Calculated properties

r2SCAN+rVV10 predicts that CdGaSbTe (Pmn21) has a Debye sound velocity of 2.15 km s⁻¹, a maximum sound velocity over all directions of 3.92 km s⁻¹, a speed of the slowest acoustic mode in its slowest direction of 1.45 km s⁻¹, an acoustic impedance Z (polycrystal) of 21.0 MRayl and a κ_min (Cahill, 300 K) of 0.41 W/m·K.
r2SCAN+rVV10 predicts that Cu2GaAlTe4 (I-4) has a Debye sound velocity of 2.45 km s⁻¹, a maximum sound velocity over all directions of 4.37 km s⁻¹, a speed of the slowest acoustic mode in its slowest direction of 1.76 km s⁻¹, an acoustic impedance Z (polycrystal) of 23.2 MRayl and a κ_min (Cahill, 300 K) of 0.50 W/m·K.